GGA-PBEsol predicts that t-phase ZrO$_{2}$ (space group P42/nmc) with 12.5 cation% Ti (in-plane lattice fixed to the polar phase's (001) plane at 0% biaxial strain, most stable orientation of this phase, one Zr$_{28}$Ti$_{4}$O$_{64}$ special quasirandom structure) (remark: not checked against measurements; the tetragonal cell is distorted, and is tetragonal only on average) has a calculated bandgap energy (counting any defect levels) of 3.28 eV. optB88-vdW//rev-vdW-DF2 predicts that the reaction Ti(N(CH3)2)4* → Ti(N(CH3)2)3* + N(CH3)2* on Si-terminated C54-TiSi2(111) (remark: the same calculation in rev-vdW-DF2 missed its lab check) has an activation energy (E$_{a}$) relative to the adsorbed reactant state of 0.31 eV and a transition-state energy relative to the gas-phase reactant of -1.68 eV. PBEsol on rescaled r2SCAN geometries (VASP) gives interstitial hydrogen at an intrinsic stacking fault on the (111) plane of elemental silicon (space group Fd$\bar{3}$m) (in the q = +1 charge state) (remark: not checked against measurements) a defect–fault interaction energy at the energetically preferred fault site, negative if attractive of -0.034 eV. PBE0-D3(BJ) gives the gas-phase reaction Al(C2H5)2(EtCp) → AlH(C2H5)(EtCp) + C2H4 (remark: the same calculation in ωB97M-V missed its lab check) a molar reaction enthalpy at 298 K of 127.8 kJ mol⁻¹ and a reaction entropy change, ΔS$_{r}$, at 298 K and 1 bar of 159 J/(mol K). RPBE-D3//r2SCAN+rVV10 gives SiH$_{4}$ on GaN(0001) with F:top-Ga = 3:4 (molecular adsorbate, areal density 0.95 nm⁻²) (remark: not checked against measurements; the slab has an unscreened polarization field; at best metastable, as a reacted form is lower in r2SCAN+rVV10; a bond of the surface opens) an adsorption energy, negative when adsorption is favourable of -0.59 eV. DD-r2SCAN predicts that interstitial Si in α-quartz SiO2 (space group P3221) (net spin 0 μB at charge +4 and 1 μB at charge +3, in a metastable form at charge +3) (remark: one charge is never the lowest (negative U); an unsure charge correction; the carrier changes its orbital on the way; one vibration describes it poorly; such barriers missed their lab check, and real ones can be far lower) has a ΔE$_{b}$ for hole capture, q = +3 (classical, from potential energy curves along the configuration coordinate) of 0.17 eV. GGA-PBEsol predicts that perovskite SrTiO3 ((110) film at +3% biaxial strain, space group Cc, pseudocubic axes a ≤ b, single domain at 0 K and fixed strain) (remark: the same calculation in r2SCAN+rVV10 missed its lab check; the cell is polar, so this may be a frozen ferroelectric's response; omits the quantum motion that keeps real SrTiO3 non-polar) has a ⟨ε$_{s}$⟩ of 73.3, a static k value in the film thickness direction of 72.1, a static dielectric constant ε$_{0}$ in the a direction of 79.7, a static dielectric constant along b of 79.7 and a static dielectric constant along c of 60.3. optB88-vdW//rev-vdW-DF2 predicts that N$_{2}$ adsorbed on the Si-terminated CoSi$_{2}$(111) surface (remark: the same calculation in rev-vdW-DF2 missed its lab check on binding energies) has a harmonic free energy of adsorption at 10 Pa and 200 °C of 0.73 eV, a harmonic free energy of adsorption at 10 Pa and 300 °C of 0.90 eV and a harmonic free energy of adsorption at 10 Pa and 400 °C of 1.06 eV. DLPNO-CCSD(T)/CBS//B3LYP-D4 plus ωB97M-V/SMD solvation predicts that silicon–hydrogen bond hydrolysis by liquid water for silicon modeled as a SiH(SiH$_{3}$)$_{2}$-H cluster (1 further explicit water, in pure water, direct path with no adduct) (remark: this method missed its lab check) has an activation free energy at 25 °C (largest rise from the reactants or any earlier minimum) of 176.9 kJ mol⁻¹ and a lg(k/s⁻¹) per bond from Eyring theory in pure H2O at 25 °C of -18.2. harmonic transition-state theory on RPBE//rev-vdW-DF2 gives the reaction Zr(N(CH3)2)(Cp)* → Zr(N(CH3)2)* + (Cp)* on Si-terminated ZrSi2(021) (axes c < a < b) (remark: the barrier may be too low, as DFT didn't follow the whole path; a much lower path may exist) a lg(k$_{fwd}$/s⁻¹) at 200 °C of 0.8, a lg(k$_{fwd}$/s⁻¹) at 300 °C of 3.2, a lg(k$_{fwd}$/s⁻¹) at 400 °C of 4.9 and a log10 of the reverse rate constant in s⁻¹ at 300 °C, per site at unit coverages of 7.1. PBE0-D3(BJ)/SMD//B3LYP-D4 predicts that Si–O scission (cluster: Si(CH$_{3}$)$_{3}$-OSiH$_{3}$, model for: low-k SiCOH, etchant: aq. H$_{3}$PO$_{4}$ with H$_{3}$O⁺) (with 3 extra waters treated explicitly, 1 mol L⁻¹ preassembled etchant, direct pathway involving no adduct) (remark: this method missed its lab check) has an activation free energy at 25 °C (largest rise from the reactants or any earlier minimum) of 89.2 kJ mol⁻¹ and a log10 k (Eyring, per bond, k in s⁻¹, 25 °C, 1 M preassociated etchant) of -2.8. optB88-vdW//rev-vdW-DF2 gives palladium triphosphide (space group Im$\bar{3}$) (remark: not checked against measurements; counts from a falsely ferromagnetic state of an element) a harmonic Gibbs free energy of formation at 200 °C from solid Pd and black phosphorus of -0.238 eV per atom, a harmonic Gibbs free energy of formation at 300 °C from solid Pd and black phosphorus of -0.236 eV per atom and a harmonic Gibbs free energy of formation at 400 °C from solid Pd and black phosphorus of -0.233 eV per atom. B2GP-PLYP-D3(BJ)//ωB97X-D3(BJ) gives the gas-phase dissociative ionization e⁻ + GaH(NH2) → GaH⁺ + NH2 + 2 e⁻ (remark: not checked against measurements) a thermochemical threshold E$_{th}$(0 K) of 10.57 eV. ωB97M-V//ωB97X-D3(BJ) predicts that gaseous Mo(PH3) (name: (phosphine)molybdenum) (remark: the ion is at best metastable) has a contribution of molybdenum 5s atomic orbitals to the molecular orbital holding the excess electron in the relaxed anion of 82 %, a contribution of molybdenum 4d atomic orbitals to the molecular orbital holding the excess electron in the relaxed anion of 6 %, a fraction of the excess-electron orbital not spanned by the occupied free-atom shells at the anion equilibrium geometry of 8 % and an RMS radius of the excess-electron orbital in the relaxed anion of 3.2 Å. detailed balance with unit sticking on rev-vdW-DF2 gives Cu(hfac)2 adsorbed on Cu(111) (hfac: hexafluoroacetylacetonate) (remark: this method missed its lab check on binding energies) a log₁₀ of the desorption rate coefficient in s⁻¹ at 200 °C of 0.3, a log₁₀ of the desorption rate coefficient in s⁻¹ at 300 °C of 3.3 and a log₁₀ of the desorption rate coefficient in s⁻¹ at 400 °C of 5.3. LDA + Kubo-Greenwood on PBEsol geometries gives randomly distributed O interstitials in nickel monosilicide (space group Pnma) (c = 12.0/100 per lattice site, no phonons, direction-averaged) (remark: not checked against measurements; a cell changed shape, which a film might not allow; not fully relaxed) a residual (zero-temperature) resistivity of 162 μΩ cm and a ratio of residual resistivity ρ$_{0}$ to defect content of 14 μΩ cm per % of sites.